Computed values

## rhombohedral TbLuCl6(01-12) surface (space group No. 148)
r2SCAN+rVV10 results
CO adsorption energy with the functional used in this calculation: -0.73 eV